DFT results

formula; symmetry; system; theory; remark; result
CaLa2GeO6; R-3, #148; -; RPA@r2SCAN; -; formation energy -3.09 eV atom⁻¹
InSiS3; P-31m, #162; -; SCAN; -; effective mass of electrons 0.24 m_e
RhSnTe; P2_1/c, #14; +1.5% biaxial strain in the (010) plane; MACE-MPA-0 (machine-learned potential); -; cell volume per atom 23.4 Å3/atom
Ti5ZnGe2; I4/mmm, #139; -; SevenNet-0 (machine-learned potential); without LO-TO splitting; highest-frequency Γ mode without LO–TO splitting 269 cm⁻¹
CoNi2Sn3; P-3m1, #164; -; GGA-PBEsol; -; "DOS within ~0.2 eV of EF 0.498 states/eV per atom; G_Hill 20.15 GPa; aggregate Young's modulus Y (VRH) 57.54 GPa; elastic stiffness constant C11 156.3 GPa; elastic stiffness constant C12 120.3 GPa; elastic stiffness constant C13 122.0 GPa"
V2MnPd9; P4/mmm, #123; -; GGA-PBEsol; -; formation energy -0.25 eV atom⁻¹
KSrCO3F; P-6m2, #187; -1% biaxial strain in the (0001) plane; GGA-PBEsol; -; ε(0) 11.0
CoIrAl; F-43m, #216; spins parallel; rVV10; -; net spin moment 0.72 Bohr magnetons per atom
BaSr2SnO; P4/mmm, #123; -; MS1; -; calculated energy band gap 0.00 eV
MgInSnAs; P4mm, #99; -; HSE; doubtful; mean Fermi velocity ⟨vF⟩ 8.675 10⁵ m/s
TiPdAl; P6_3/mmc, #194; -; LDA; -; formation energy -0.74 eV atom⁻¹
NbCoGe; Pnma, #62; -; r²SCAN; -; cell volume per atom 13.9 Å3/atom
TaNbS8; P422, #89; -; GGA-PBEsol; -; formation energy -0.69 eV atom⁻¹
NbMoS4; P-3m1, #164; -; rev-vdW-DF2; -; formation energy -1.11 eV atom⁻¹
Ti2Se3Te; P-6m2, #187; on the lattice of Mo2Se3Te; r2SCAN+D3(BJ); -; calculated energy band gap 0.00 eV
Cd4ZnO5; R3m, #160; at 2 GPa; r²SCAN; -; "a-axis lattice constant 3.477 Å; lattice parameter c 43.70 Å; density ρ 6.479 g/cm3; average distance from each atom to its closest neighbor 2.116 Å; smallest first-neighbour distance of cadmium 2.173 Å; largest Cd–ligand distance in the first coordination shell 2.196 Å"